DFT results

## AgAu2BiO (space group P-1)
r2SCAN+rVV10 results
density: 13.25 g/cm³
energy above competing phases: 52 meV/atom
cohesive energy: 3.67 eV/atom
states at Fermi level: 0.20 per eV per atom

## Mn4GeSe2 (space group C2/m, monoclinic)
r²SCAN results
density: 4.59 g/cm³
energy above competing phases: 158 meV/atom
cohesive energy: 3.58 eV/atom

## Bi4O6S4 (space group Cm, monoclinic)
r2SCAN+rVV10 results
density: 6.70 g/cm³
energy above competing phases: 70 meV/atom
cohesive energy: 3.92 eV/atom

## Hf3BN5 (space group P21/c, monoclinic)
r2SCAN+rVV10 results
density: 9.57 g/cm³
energy above competing phases: 64 meV/atom
cohesive energy: 7.36 eV/atom

## Sc3Si4Bi3 (space group P-62m, hexagonal)
r2SCAN+rVV10 results
density: 6.44 g/cm³
energy above competing phases: 89 meV/atom
cohesive energy: 4.40 eV/atom
states at Fermi level: 0.28 per eV per atom

## SnFe2Ge (space group P6/mmm, hexagonal)
r²SCAN results
density: 7.68 g/cm³
energy above competing phases: 99 meV/atom
cohesive energy: 4.07 eV/atom
states at Fermi level: 0.45 per eV per atom

## Co3NiS4 (space group P-3m1, trigonal)
r2SCAN+rVV10 results
density: 5.50 g/cm³
energy above competing phases: 12 meV/atom
cohesive energy: 4.51 eV/atom
states at Fermi level: 0.42 per eV per atom

## Rh9Sc4Y4B10 (space group P6/mmm, hexagonal), spin-restricted
r²SCAN results
density: 7.16 g/cm³
cohesive energy: 6.12 eV/atom
states at Fermi level: 0.34 per eV per atom

## PdRuMoO6 (space group P-1)
r²SCAN results
density: 6.23 g/cm³
energy above competing phases: 68 meV/atom
cohesive energy: 5.05 eV/atom
states at Fermi level: 0.22 per eV per atom

## Fe6MoTi2 (space group P3m1, trigonal)
r²SCAN results
density: 7.38 g/cm³
energy above competing phases: 63 meV/atom
cohesive energy: 4.86 eV/atom
states at Fermi level: 0.66 per eV per atom

## RuTi2InO5 (space group Pm, monoclinic)
r2SCAN+U results
density: 5.49 g/cm³
energy above competing phases: 93 meV/atom
states at Fermi level: 0.14 per eV per atom

## Fe2MnV3 (space group P-3m1, trigonal)
r²SCAN results
density: 6.73 g/cm³
energy above competing phases: 27 meV/atom
cohesive energy: 4.55 eV/atom
states at Fermi level: 0.45 per eV per atom

## HfNi2BaO6 (space group Pmm2, orthorhombic)
r2SCAN+U results
density: 7.24 g/cm³
energy above competing phases: 72 meV/atom

## tetragonal CsN3, spin-restricted
r²SCAN results
density: 3.33 g/cm³
cohesive energy: 3.95 eV/atom
experiment: CsN3 (I4/mcm): density = 3.5 g/cm³ (approximate)

## Pt3RhPr2 (space group R-3m, rhombohedral)
r²SCAN results
density: 13.87 g/cm³
energy above competing phases: -1 meV/atom
states at Fermi level: 0.77 per eV per atom

## InAuNa2As2 (space group P21/m, monoclinic)
r2SCAN+rVV10 results
density: 6.30 g/cm³
energy above competing phases: 76 meV/atom
cohesive energy: 2.89 eV/atom
states at Fermi level: 0.04 per eV per atom